Simulation summary

* Zr (#194), C_i diffusion: r2SCAN+rVV10 on rescaled r2SCAN geometries (remark: the same calculation in r2SCAN missed its lab check on diffusivities) Em in the (001) plane (w/o ZPE) 2.26 eV, ZPE-corrected (001) in-plane migration barrier (ZPE from r2SCAN) 2.22 eV